DFT results

MgGa₂Te₄ [I422, no. 97] (pressurized to 2 GPa) was studied in r²SCAN, where its cell volume per atom equals 28.4 Å3/atom.